{"compound": "SrLa2Cu6", "space_group": "P6/mmm", "method": "PET-OMAD-S (machine-learned potential)", "remark": "doubtful: it relaxed to a cell whose proportions differ from the given one's by over 8%", "bulk modulus B0 [GPa]": 60}
{"compound": "orthorhombic Lu2S2Te", "space_group": "Immm, #71", "method": "PET-OMat-S (machine-learned potential)", "bulk modulus B0 [GPa]": 49}
{"compound": "Cd2HgS2Te", "space_group": "I-4m2", "method": "SevenNet-l3i5 (machine-learned potential)", "bulk modulus B0 [GPa]": 44}
{"compound": "orthorhombic ordered Ga0.4Al0.6N", "space_group": "Imm2, #44", "method": "PET-OMat-S (machine-learned potential)", "bulk modulus B0 [GPa]": 182}
{"compound": "Zn3Al2Te6", "space_group": "R3", "method": "PET-OMat-S (machine-learned potential)", "bulk modulus B0 [GPa]": 29}
{"compound": "CaAgF4", "space_group": "I41/a", "method": "SevenNet-0+D3(BJ) (machine-learned potential)", "bulk modulus B0 [GPa]": 55}
{"compound": "hexagonal NaSe", "space_group": "P63/mmc, #194", "method": "SevenNet-0 (machine-learned potential)", "bulk modulus B0 [GPa]": 20}
{"compound": "monoclinic Pd8AuIn2", "space_group": "C2/m, #12", "method": "PET-MAD-S 1.6 (machine-learned potential)", "bulk modulus B0 [GPa]": 140}
{"compound": "FeNi5", "space_group": "Cmmm", "method": "PBEsol", "bulk modulus B0 [GPa]": 226}
{"compound": "monoclinic Rb7KH2Cl2Br4", "space_group": "Cm, #8", "method": "PET-OMat-S (machine-learned potential)", "bulk modulus B0 [GPa]": 12}
{"compound": "tetragonal ordered MgSe0.5Te0.5", "space_group": "I-42d, #122", "method": "HSE06", "bulk modulus B0 [GPa]": 43}
{"compound": "monoclinic Ba4Au3", "space_group": "C2/m, #12", "method": "PBEsol", "bulk modulus B0 [GPa]": 22}